First-principles data

- HF on (2×2)-reconstructed GaAs(100) with one H per surface As dimer, associative (non-dissociative) adsorption at 0.78 nm⁻²: RPBE-D3//r²SCAN+rVV10 (remark: not checked against measurements) Ead (negative values indicate attraction to the surface) -0.24 eV
- a-In–Ga–Zn–O with cation ratio In:Ga:Zn = 2:1:3, In atom (neighbours O at 2.11, 2.23, 2.24, 2.25 and 2.62 Å; H at 1.73 Å; nearest metal Ga at 3.12 Å; 1.73 Å from the defect) at interstitial H (charge -1; as H on metal; nearest metals In at 1.7 Å, Ga at 2.6 Å, Zn at 2.7 Å, Ga at 2.8 Å and Zn at 3.1 Å): r²SCAN (remark: such values missed their lab check, which had only other elements; a learned potential made the glass; usually not the lowest form at this charge; includes a lasting rearrangement of the glass) C_Q (e²qQ/h) of ¹¹⁵In -470 MHz, EFG asymmetry parameter η 0.39
- SiHBr2(ads) → SiHBr(ads) + Br(ads) on Si-terminated tetragonal WSi2(112): harmonic transition-state theory on r²SCAN+rVV10//rev-vdW-DF2 (remark: the same calculation in rev-vdW-DF2 missed its lab check on barriers; no saddle, as the path falls straight to the products) log10 kf(200 °C) in s⁻¹ 13.0, log10 kf(300 °C) in s⁻¹ 13.1, log10 kf(400 °C) in s⁻¹ 13.1
- zinc blende AlP, Cl_P, defect charge +2, concentration 1e20 cm⁻³, carrier-phonon scattering not included: r²SCAN + T-matrix and Boltzmann transport (remark: this method missed its lab check on dopants that give free carriers; the defect's scattering is probably a little low) average defect scattering rate of 1 THz phonons from the force-constant difference alone 0.43 ns⁻¹, average defect scattering rate of 1.5 THz phonons from the force-constant difference alone 3.1 ns⁻¹, average defect scattering rate of 2 THz phonons from the force-constant difference alone 22 ns⁻¹, average defect scattering rate of 3 THz phonons from the force-constant difference alone 76 ns⁻¹, average defect scattering rate of 4 THz phonons from the force-constant difference alone 27 ns⁻¹, average defect scattering rate of 6 THz phonons from the force-constant difference alone 41 ns⁻¹
- H2O* + Cl* -> HCl* + OH* on Cu (111): optB88-vdW//rev-vdW-DF2 (remark: the same calculation in rev-vdW-DF2 missed its lab check) reaction barrier referenced to the separately adsorbed reactants 1.10 eV
- acetic acid adsorbed on Si(100)-(2×1), with one NH2 and one H on each dimer, and every NH2 on the same side of the row, associative (non-dissociative) adsorption at 0.85 nm⁻²: HSE06-D3//r²SCAN+rVV10 (remark: not checked against measurements; at best metastable, as a reacted form is lower in r2SCAN+rVV10) Ead (negative values indicate attraction to the surface) -0.73 eV
- GaInZnO4 (space group R3m), vacancy on O's site, ordered configuration, O site (3 Ga, 1 Zn neighbors), charge state q = 0, n_def = 1 × 10²⁰ cm⁻³: PBEsol (partly with r²SCAN force constants) + T-matrix and Boltzmann transport (remark: the same calculation in r2SCAN missed its lab check; the real, disordered material conducts heat much less well; a lower structure may have been missed; this charge state may not be the stable one) average inverse relaxation time for phonon-defect scattering at 0.5 THz 0.022 ns⁻¹, average inverse relaxation time for phonon-defect scattering at 1 THz 0.33 ns⁻¹, average inverse relaxation time for phonon-defect scattering at 1.5 THz 1.8 ns⁻¹, average inverse relaxation time for phonon-defect scattering at 2 THz 8.2 ns⁻¹, average inverse relaxation time for phonon-defect scattering at 3 THz 51 ns⁻¹, average inverse relaxation time for phonon-defect scattering at 4 THz 32 ns⁻¹
- MgCd (space group Pmma), r2SCAN structure, axes b < a < c: HSE06 + Boltzmann transport with a constant mean free path (remark: not checked against measurements) transverse orbital magnetoresistance ratio averaged over three axes for field times mean free path of 100 T nm 3.6 %, transverse orbital magnetoresistance ratio averaged over three axes for field times mean free path of 1000 T nm 81 %, orbital Δρ/ρ (B ∥ I, three-axis average, Bℓ = 100 T nm) 1.6 %, orbital Δρ/ρ (B ∥ I, three-axis average, Bℓ = 1000 T nm) 33 %
- wurtzite-structure ZnO with 16.7% of its cation sites occupied by Mg, (0001) thin film under 0% biaxial strain, one quasirandom Zn40Mg8O48 supercell, monodomain state: r²SCAN+rVV10 (remark: this method missed its lab check) effective d33 of a film clamped by its substrate, along the film normal 6.53 pm/V
- alpha-cristobalite SiO2 (101) surface, single silanol coverage 4.9 /nm², reaction O-Mg(C5H5)* + H2O → O-Mg(OH)* + CpH (co-reactant's ligand exchange; following O-H* + MgCp2 → O-Mg(C5H5)* + CpH; the grafted Mg is bonded to one O and one OH of the surface), surface supercell of 1.63 nm²: r²SCAN+rVV10 (remark: not checked against measurements) adsorption energy before reaction, E(adsorbed) − E(separated) -1.06 eV, reaction energy ΔE, separated reactants → separated products -0.08 eV, reaction energy from separated reactants to adsorbed products, before desorption -0.78 eV, desorption energy of the gas-phase product 0.70 eV
- single P atom on a freestanding h-BN monolayer with one B vacancy, at the penetration transition state: r²SCAN+rVV10 theoretical band gap at Γ for a periodic sheet of 71 atoms 1.14 eV
- α-GeTe (space group R3m), Ba on Ge's site, with the pure elements as reservoirs: rev-vdW-DF2 with HSE06 band edges (remark: not checked against measurements) formation energy with the Fermi level at midgap -2.25 eV, most stable charge state with the Fermi level at midgap 0.00 e
- BuOH adsorbed on amorphous Si3N4 with 4.3 NH2 and 4.3 NH per nm², coverage 0.86 per nm², intact: r²SCAN+rVV10 (remark: one small patch, and a learned potential made the glass; the surface is metastable, as it has a lower form) adsorption-induced deformation energy of the surface 0.07 eV, E_def(adsorbate) 0.06 eV, E_int between the deformed adsorbate and surface -1.14 eV, nonlocal dispersion contribution to the adsorption energy -0.37 eV
- gas-phase reaction SiCl(CH3)3 → C2H6 + SiClCH3: ωB97M-V//PBE0-D3(BJ) (remark: not checked against measurements) molar enthalpy of reaction at 298 K 245.0 kJ/mol
- perovskite SrTiO3 with 7 Ca for Sr in 8 formula units, one quasi-random cell, stress-free, space group Pm: r²SCAN+rVV10 (remark: not checked against measurements) O contribution to the valence band maximum 0.95, Ti-projected weight of the conduction band edge 0.94
- gas-phase reaction AlCl2(OAc) → AlCl2 + OAc: a collision-limit estimate on PBE0-D3(BJ) (remark: not checked against measurements) upper limit of log10 k∞ (k∞ in s⁻¹) at 200 °C -40.4, upper limit of log10 k∞ (k∞ in s⁻¹) at 300 °C -29.9, upper limit of log10 k∞ (k∞ in s⁻¹) at 400 °C -22.6